DFT results

Within r2SCAN, RbCdSbF₆ (P3, trigonal) is found to have an electron mass (in the ab plane) of 3.1 m_e and an electron mass (along c) of 1.3 m_e.
Within r2SCAN+rVV10, C₁₆H₂₄CoN₂O₁₄S₂ (P1̄, triclinic) is found to have an electron mass (at 5° from [110]) of 3.2 m_e and an electron mass (along [1−10]) of 4.4 m_e.
VTc (Pm-3m) was studied in r2SCAN, where its absorption of a small sphere in water (400 to 700 nm) equals 7.3 μm²/μm³ and its absorption of a small sphere in water (700 to 1350 nm) equals 3.8 μm²/μm³.
Within r2SCAN, Y3Co6Sn5 (Immm) is found to have a largest spin moment within a sphere of 1.90 μB and a best other order less best altermagnet of -104 meV per magnetic atom.
Within r2SCAN+U+rVV10, Ti₃SIBr₆ (P3m1, trigonal) is found to have a volume of 28.0 Å³/atom.
Within r2SCAN+rVV10, Cs2Yb2BiP (P4mm) is found to have a band centre from the valence band top (filled shells, Bi 6s) of -10.80 eV, an electrons per atom (filled shells, Bi 6p) of 4.1, a band centre from the valence band top (filled shells, Bi 6p) of -2.18 eV, an electrons per atom (filled shells, P 3p) of 4.2 and a band centre from the valence band top (filled shells, P 3p) of -2.56 eV.
Within r2SCAN+U, ZnV₃O(PO₄)₃ (P2₁/m, monoclinic) is found to have a mean Bader basin volume (Zn) of 10.7 Å³, a mean Bader basin volume (V) of 8.5 Å³, a mean Bader basin volume (P) of 2.8 Å³ and a mean Bader basin volume (O) of 14.5 Å³.
Ag6ZnGa8 (R-3) was studied in r2SCAN, where its elastic constant (C11) equals 94.4 GPa, its elastic constant (C12) equals 74.4 GPa, its elastic constant (C13) equals 58.3 GPa, its elastic constant (C33) equals 90.1 GPa, its elastic constant (C44) equals 20.2 GPa and its elastic constant (C14) equals 2.0 GPa.